{"formula": "bare Al(111)", "case": "Cl atom (bonded to Al of the surface) of the adsorbed product of the step TaCl5 → TaCl4* + Cl*, coverage 0.91 per nm²", "xc": "r2SCAN on r2SCAN+rVV10 geometries", "remark": "the product may have lower forms", "ground-state Bader charge of Cl [e]": -0.82, "Cl Bader charge (core-hole state, incl. hole charge) [e]": -0.09, "ΔN_Bader of the adsorbate (core-hole state minus ground state, overestimates charge transfer)": 0.44}
{"formula": "pristine TiN(100)", "case": "Cl atom (in C2H6ClSi; bonded to Si, and to Ti of the surface) of reacted SiMe2Cl2 (split into C2H6ClSi (on Ti) and Cl (on Ti)), adsorption density 0.86 nm⁻²", "xc": "r2SCAN on r2SCAN+rVV10 geometries", "remark": "other products may be lower", "ground-state Bader charge of Cl [e]": -0.76, "Cl Bader charge (core-hole state, incl. hole charge) [e]": -0.07, "ΔN_Bader of the adsorbate (core-hole state minus ground state, overestimates charge transfer)": 0.44}
{"formula": "Si0.5Ge0.5(100) passivated with OH on the Si end and H on the Ge end of every dimer, switching sides from one dimer to the next in the row", "case": "Cl atom (bonded to Si of the surface) of reacted ClF3 (split into Cl (on Si) and 3 × F (on Si)), adsorption density 0.82 nm⁻²", "xc": "r2SCAN on r2SCAN+rVV10 geometries", "remark": "one random arrangement of the alloy; other products may be lower", "ground-state Bader charge of Cl [e]": -0.75, "Cl Bader charge (core-hole state, incl. hole charge) [e]": 0.02, "ΔN_Bader of the adsorbate (core-hole state minus ground state, overestimates charge transfer)": 0.23}
{"formula": "alpha-aluminum(III) oxide", "sg": "R-3c", "case": "Ga_{Al}–Cl_{O} pair, charge +1, atom: Cl with 3 Al at 2.13 to 2.25 Å, 1 Ga at 2.30 Å and 7 O at 2.68 to 2.75 Å, part of the defect", "xc": "r2SCAN", "ground-state Bader charge of Cl [e]": -0.85}